DFT results

Formula  Symmetry  Functional  Remark  Result
tetragonal LaBiOSe$_{2}$  P4/nmm, No. 129  vdW-DF3-opt2  -  magnetic moment per atom 0.00 μB/atom
orthorhombic SnIrO$_{4}$(100) surface  Cmmm, No. 65  r²SCAN  -  electron work function 5.81 eV
monoclinic Ag$_{2}$B$_{2}$Se$_{3}$S(11$\bar{1}$) surface  C2, No. 5  r²SCAN  -  surface energy 0.20 J/m^2
tetragonal Al8Cu4Ho  I4/mmm, #139  r²SCAN  4f moments left out  magnetic moment per atom 0.00 μB/atom
TiW3N4  Pm-3m  r²SCAN  -  magnetic moment per atom 0.00 μB/atom
monoclinic ScOF  P2$_{1}$/c, No. 14  r²SCAN  -  G-modulus 69 GPa; Young modulus 181 GPa
tetragonal ScAsTe  P4/nmm, No. 129  HSE  -  theoretical band gap 0.00 eV
tetragonal MgHgSn$_{2}$P$_{4}$  I$\bar{4}$, No. 82  r²SCAN  -  bulk modulus 64 GPa